Computed values

wurtzite AlN [P63mc], Mg on Al's site next to Mg on Al's site, charge -1, spin 1/2, about Cs symmetry, nucleus: N with 4 Al at 1.88 to 1.90 Å, 2.94 Å from the atom with the most spin, mean of 2 alike / HSE06 / integrated p spin density inside the atomic PAW sphere: 0.019 electrons
Ir(111) (clean), band of the in-plane vibration of H bonded to three Ir (the higher in wavenumber of 2 such; one mode per cell) at the reacting site after the step Ru(EtCp)2 → C14H17Ru* + H* (Ru(EtCp)2 dissociates at a C-H bond of an ethyl's CH3), 1.0 nm² per periodic cell / r2SCAN+rVV10 (remark: not checked against measurements; the product may have lower forms) / per-cell infrared absorption intensity for light polarized normal to the surface: 0.0 km/mol
hydroxylated monoclinic HfO2(-111), with 2.3 terminal OH, 2.3 bridging OH and 2.3 H2O per nm², surface Hf atom (bonded to 6 O, and to N of the adsorbate; 1.8 Å below the adsorbate-free surface's top heavy atom) beside the adsorbed product of the step O-H* + Ta(NMe2)5 → O-Ta(NMe2)4* + HNMe2, coverage 0.76 per nm² / HSE06 ΔSCF on r2SCAN+rVV10 geometries (remark: its lab check passed, but had no case like this; its calibration, in a metal, may not carry over; the product may have lower forms; less sure for a transition metal in a compound) / binding energy Eb of the hafnium 4f7/2 level with respect to the vacuum level of the surface without adsorbates (calibrated to one measured line): 21.04 eV
MFM capacitor at 0 V (ferroelectric: Pca21 Hf0.5Zr0.5O2 (111), both electrodes: Rh (111)), 6 cation planes thick, ordered alloy, fcc Rh strained to fit the film, abrupt single-domain model, polarization counted from cubic fluorite, with 1/2 H added for each outermost cation at its top interface, polarized away from the top interface / PBEsol on r2SCAN+rVV10 geometries (remark: not checked against measurements; includes any change in the interface's reconstruction) / energy change from the stoichiometric interface, relative to H2 at 0 K, uncorrected: -0.33 eV per H added
gas-phase ion-pair formation e⁻ + MgPhCl → MgPh⁺ + Cl⁻ + e⁻ / ωB97M-V//ωB97X-D3(BJ) (remark: not checked against measurements) / thermochemical threshold Eth(0 K): 7.84 eV
BP [F-43m], in shear on (111) along [-1-12], other stresses relaxed / r2SCAN / true shear stress at a shear strain of 1.4%: 2.26 GPa / true shear stress at a shear strain of 3.5%: 5.75 GPa / true shear stress at a shear strain of 7%: 11.8 GPa / true shear stress at a shear strain of 10.5%: 18.1 GPa / true shear stress at a shear strain of 14%: 24.4 GPa / true shear stress at a shear strain of 17.5%: 30.3 GPa
hydroxylated α-Al2O3(0001) slab carrying 15.3 bridging OH groups per square nanometer of surface, surface O atom (bonded to 2 Al, and to Al of the adsorbate; 0.1 Å below the adsorbate-free surface's top heavy atom) beside the adsorbed product of the step O-H* + Al(OiPr)3 → O-Al(OiPr)2* + iPrOH, surface coverage 0.73 nm⁻² / r2SCAN+rVV10 (remark: the product may have lower forms) / shortest O-Al bond distance: 1.78 angstrom / maximum bond distance r_max(O–Al): 1.86 angstrom / r(O_surf–Al_ads): 1.73 angstrom
Ga3AlP4 [P-43m], interstitial Cr, an ordered alloy / r2SCAN with HSE06 band edges (remark: a lower state may be missing; a charge may not be stable) / zero-phonon energy for electron capture at a centre of charge +2: 2.13 eV / E_rel (e⁻ capture at q = +2): 0.13 eV / mean energy of the phonons coupled to electron capture by a center of charge +2: 40 meV / Huang–Rhys factor S (lower bound, electron capture, q = +2): 3.2 / classical barrier for electron capture by multiphonon emission at a center of charge +2: 7.85 eV / emission linewidth at 300 K for electron capture by the +2 charge state: 0.21 eV